{"formula": "RuSbAs", "sg": "#14", "xc": "DFT-HSE06", "theoretical minimum direct band gap [eV]": 1.11, "theoretical band-gap energy (incl. SOC) [eV]": 0.75, "theoretical lowest direct energy gap with spin–orbit effects [eV]": 1.12}
{"formula": "SrAg2In3", "sg": "#12", "xc": "DFT-r2SCAN", "mean Bader basin volume V_Bader of Sr [Å3]": 21.3, "mean Bader basin volume V_Bader of Ag [Å3]": 25.8, "mean Bader basin volume V_Bader of In [Å3]": 25.9}
{"formula": "IrNb3Te6", "sg": "#182", "xc": "DFT-r2SCAN", "product of resistivity and electron mean free path along the least favourable axis [×10⁻¹⁶ Ω m²]": 92.0}
{"formula": "KBBF (KBe2(BO3)F2)", "sg": "#167", "xc": "r2SCAN shifted to the HSE06 gap", "direct absorption edge (α = 1 μm⁻¹) [eV]": 8.75, "theoretical onset–gap separation (E_onset − E_gap) [eV]": 0.62, "direct absorption edge (α = 10 μm⁻¹) [eV]": 9.91, "direct contribution to the absorption coefficient at 589 nm [per μm]": 0.00, "photovoltaic efficiency limit of a 0.5 μm film from direct optical transitions [%]": 0.0}
{"formula": "Am2Zr7O16", "sg": "#148", "xc": "DFT-HSE06", "theoretical minimum direct band gap [eV]": 1.27}
{"formula": "Mg2CrSbO6", "sg": "P21/m", "xc": "r2SCAN+U", "V_zz(Cr) [×10²¹ V/m²]": -2.02, "EFG asymmetry parameter η at the Cr site": 0.44, "absolute value of the nuclear quadrupole coupling constant of chromium [MHz]": 7.33, "highest ν_NQR(Cr) [MHz]": 3.78, "V_zz(Sb) [×10²¹ V/m²]": 15.8, "EFG asymmetry parameter η at the Sb site": 0.27}
{"formula": "Ba6PtP2", "sg": "#12", "xc": "r2SCAN+rVV10", "Ba 5p orbital occupancy per atom": 6.0, "occupied Ba 5p band centre relative to E_F [eV]": -14.23, "Pt 5d orbital occupancy per atom": 9.5, "occupied Pt 5d band centre relative to E_F [eV]": -3.10, "P 3p orbital occupancy per atom": 5.0, "occupied P 3p band centre relative to E_F [eV]": -1.91}
{"formula": "CaAgAs", "sg": "#189", "xc": "DFT-r2SCAN", "wavelength at the reflectance minimum [nm]": 650, "reflectivity at the dip [%]": 36}
{"formula": "BaMgS2", "sg": "#63", "xc": "r2SCAN+rVV10", "energy separation between the two highest valence bands [eV]": 0.15}
{"formula": "K2ThSnS4", "sg": "P2/m", "xc": "r2SCAN+rVV10", "convex hull distance ΔE_hull [meV atom⁻¹]": 34, "cohesive energy E_c [eV atom⁻¹]": 4.58, "density [g/cm³]": 4.19, "formation energy E_f calculated with spin–orbit coupling (SOC) [eV atom⁻¹]": -1.582}
{"formula": "ZrTi2GaC", "sg": "#123", "xc": "DFT-r2SCAN", "Zr 4d orbital occupancy per atom": 3.1, "occupied Zr 4d band centre relative to E_F [eV]": -2.51, "Ti 3d orbital occupancy per atom": 2.8, "occupied Ti 3d band centre relative to E_F [eV]": -2.05, "Ga 4s orbital occupancy per atom": 1.2, "occupied Ga 4s band centre relative to E_F [eV]": -6.88}
{"formula": "Y2Mg3Zn2", "sg": "#12", "xc": "DFT-r2SCAN", "width of the photon-energy range with hyperbolic dispersion [eV]": 0.00, "mean imaginary dielectric constant ε₂ due to interband transitions at wavelengths of 800 to 2500 nm": 44}
{"formula": "SrTiPt", "sg": "#129", "xc": "DFT-r2SCAN", "absolute value of the nuclear quadrupole coupling constant of titanium [MHz]": 16.0, "highest ν_NQR(Ti) [MHz]": 3.42}
{"formula": "Mg2Bi", "sg": "#139", "xc": "DFT-r2SCAN", "bismuth 6s density of states at the Fermi energy per eV per bismuth atom": 0.014, "bismuth 6p density of states at the Fermi energy per eV per bismuth atom": 0.25}
{"formula": "Ba3Sr(C2O4)4", "sg": "P1", "xc": "DFT-r2SCAN", "ΔE_f [eV atom⁻¹]": -1.96}
{"formula": "NaCa2ReN4", "sg": "#31", "xc": "DFT-r2SCAN", "electron effective mass m* [m_0]": 2.40}